First-principles data

DFT-PBEsol run on CaAuMgSi₂ (I-4m2) finished: elastic constant C33 = 170.7 GPa, elastic constant C44 = 55.78 GPa, Poisson's ratio (Hill average) = 0.246, longitudinal speed of sound in a polycrystal = 5.111 km/s, transverse speed of sound in a polycrystal = 2.967 km/s, elastic Debye temperature = 367.8 K
mBJ+SOC run on Mg₂Be₂SSe₃ (P3m1) finished: theoretical smallest direct gap = 4.029 eV